Computed values

Task: estimate the DFT-r2SCAN result for CdCaO2 in Pnma.
Answer: heat of formation -2.2 eV/atom

Q: What does DFT-r2SCAN give for Ti6O7 in R-3?
A: The heat of formation is -2.8 eV/atom.

In experiments on V3O5 (P2/c), the formation enthalpy is -1942.7 kJ/mol (298 K).
Task: estimate the r²SCAN+U+rVV10 result for V3O5 (trivanadium pentoxide) in P2/c.
Answer: heat of formation -2.5 eV/atom

Task: estimate the r²SCANh result for LiSr3Zr4As8O32 in P1.
Answer: heat of formation -2.3 eV/atom

Task: estimate the DFT-r2SCAN result for La9Al3N2 in P-3m1.
Answer: heat of formation -0.7 eV/atom

Q: What does DFT-r2SCAN give for OsLi3O4 in Cmmm?
A: The heat of formation is -1.7 eV/atom.

Task: estimate the DFT-r2SCAN result for LiNbO3-type ZnSnO3 in R3c.
Answer: heat of formation -1.7 eV/atom

Task: estimate the revTPSS result for Cu4Pd15Sc in P4/mmm.
Answer: heat of formation -0.2 eV/atom